DFT results

monoclinic HfO2 in P21/c, N on O's site next to N on O's site, on the O site with 3 Hf neighbours at a mean 2.08 Å and the O site with 3 Hf neighbours at a mean 2.08 Å, net spin 0 μB at charge 0 and 1 μB at charge -1, in a metastable form at charge -1 by HSE (remark: it has rearranged away from the named sites; one charge is never the lowest (negative U)) -> mass-weighted displacement ΔQ between charge states 0 and -1 3.83 amu^½ Å, maximum atomic displacement between charge states 0 and -1 0.28 Å
4H-SiC in P63mc, Ge on Si's site next to Mg on Si's site, on the hexagonal site of Si and the quasi-cubic site of Si, net spin 1 μB at charge -1 and 0 μB at charge -2 by r²SCAN (remark: the pair isn't bound at some charges) -> mass-weighted displacement ΔQ between charge states -1 and -2 0.71 amu^½ Å, maximum atomic displacement between charge states -1 and -2 0.06 Å